[r2SCAN shifted to the HSE06 gap] NaZn(CO3)(OH) (space group No. 7): E_onset (direct absorption, α = 1/μm) = 6.43 eV, computed absorption onset relative to the band gap = 0.81 eV, E_onset (direct absorption, α = 10/μm) = 7.35 eV, direct absorption coefficient at 589 nm = 0.00 per μm, theoretical maximum power conversion efficiency of a 0.5 μm thick solar cell from direct absorption = 0.0 %
[r2SCAN+rVV10 shifted to the HSE06 gap] FrCeZnSe3 (space group No. 63): E_onset (direct absorption, α = 1/μm) = 3.12 eV, computed absorption onset relative to the band gap = 0.08 eV, E_onset (direct absorption, α = 10/μm) = 4.85 eV, direct absorption coefficient at 589 nm = 0.00 per μm, theoretical maximum power conversion efficiency of a 0.5 μm thick solar cell from direct absorption = 1.6 %
[r2SCAN shifted to the HSE06 gap] Sr2(HF)2(HF2)2(PF6)F (space group No. 91): E_onset (direct absorption, α = 1/μm) = 10.24 eV, computed absorption onset relative to the band gap = 0.27 eV, E_onset (direct absorption, α = 10/μm) = 11.17 eV, direct absorption coefficient at 589 nm = 0.00 per μm, theoretical maximum power conversion efficiency of a 0.5 μm thick solar cell from direct absorption = 0.0 %
[r2SCAN shifted to the HSE06 gap] Ca3NCl3 (space group No. 11): E_onset (direct absorption, α = 1/μm) = 3.80 eV, computed absorption onset relative to the band gap = 0.04 eV, E_onset (direct absorption, α = 10/μm) = 4.11 eV, direct absorption coefficient at 589 nm = 0.00 per μm, theoretical maximum power conversion efficiency of a 0.5 μm thick solar cell from direct absorption = 0.3 %